{"formula": "Mg1 Ru2 W1", "sg": "P4/mmm", "xc": "WC", "calculated bandgap energy [eV]": 0.00}
{"formula": "D022 VAl3", "sg": "I4/mmm", "case": "shear strain of +2.25% between the [100] and [001] directions", "xc": "r2SCAN meta-GGA", "average DOS within approximately ±0.2 eV of the Fermi level [states/eV per atom]": 0.214, "average electron speed at the Fermi level [10⁵ m/s]": 2.029, "elastic strain energy [meV per atom]": 2.639, "shear component of the stress tensor [GPa]": 2.604}